DFT results

1. hexagonal Zr in P63/mmc, no. 194, (0001) intrinsic stacking fault with ...ABABCBCB... stacking, biaxially compressed by 2% in the plane: DFT-r2SCAN (remark: rough) dilatation normal to the fault plane 0.03 Å
2. hexagonal Ti in P63/mmc, no. 194, (0001) intrinsic stacking fault with ...ABABCBCB... stacking, ε_zz = −3% (z ∥ plane normal), enthalpy at the corresponding fixed σ_zz: DFT-r2SCAN (remark: rough) dilatation normal to the fault plane 0.05 Å
3. intrinsic (111) stacking fault in compositionally disordered zinc-blende Zn0.833Be0.167Se, segregation-free: DFT-r2SCAN normal displacement across the fault (positive for expansion) 0.025 Å
4. cubic Ru in Fm-3m, no. 225, (111) coherent twin boundary, biaxially compressed by 2% in the plane: DFT-r2SCAN (remark: rough) dilatation normal to the fault plane -0.04 Å
5. hexagonal GaP in P63mc, no. 186, extrinsic stacking fault (ESF) on (0001): DFT-r2SCAN dilatation normal to the fault plane -0.05 Å, −eΔφ across the fault, going toward the cation face (φ = electrostatic potential) 0.011 eV
6. cubic AlCo in Pm-3m, no. 221, APB on (110), R = 1/2[1-11], after in-plane translation from the ideal configuration, in-plane biaxial strain ε = −2%: DFT-r2SCAN (remark: rough) dilatation normal to the fault plane 0.17 Å
7. half-displacement state of (0001)-plane slip along 1/3[1-100] in random hcp Ru0.917Mo0.083, segregation-free: DFT-r2SCAN (remark: rough) normal displacement across the fault (positive for expansion) 0.11 Å
8. IrAl in Pm-3m, antiphase boundary on (112), with a shift of 1/2[11-1], after sliding sideways from the ideal structure: DFT-r2SCAN (remark: rough) dilatation normal to the fault plane 0.29 Å
9. cubic AlAs in F-43m, no. 216, shifted antiphase boundary (APB) on the (110) plane, with an in-plane translation away from the ideal structure: DFT-r2SCAN dilatation normal to the fault plane 0.291 Å
10. cubic SZn in F-43m, no. 216, intrinsic-type stacking fault on the (111) plane, hole concentration 10×10²⁰ cm⁻³: DFT-r2SCAN dilatation normal to the fault plane 0.021 Å
11. hexagonal AlN in P63mc, no. 186, I_2 stacking fault on (0001): DFT-r2SCAN dilatation normal to the fault plane 0.073 Å, −eΔφ across the fault, going toward the cation face (φ = electrostatic potential) -0.576 eV
12. cubic InP in F-43m, no. 216, (111) coherent twin boundary, rotation-type twin, biaxially compressed by 2% in the fault plane: DFT-r2SCAN dilatation normal to the fault plane 0.005 Å, −eΔφ across the fault, going toward the cation face (φ = electrostatic potential) 0.006 eV
13. the midpoint of the slip by 1/6[11-2] on (111) in a random fcc Cu0.917Zn0.083 alloy, without segregation: DFT-r2SCAN (remark: rough) normal displacement across the fault (positive for expansion) 0.05 Å
14. cubic SeZn in F-43m, no. 216, hexagonal stacking band of 4 layers on (111), both interfaces combined: DFT-r2SCAN dilatation normal to the fault plane 0.047 Å, −eΔφ across the fault, going toward the cation face (φ = electrostatic potential) 0.025 eV
15. AlSb in F-43m, extrinsic stacking fault on (111): DFT-r2SCAN dilatation normal to the fault plane 0.03 Å, −eΔφ across the fault, going toward the cation face (φ = electrostatic potential) 0.006 eV
16. BAs in F-43m, shifted antiphase boundary on (110): DFT-r2SCAN dilatation normal to the fault plane 0.302 Å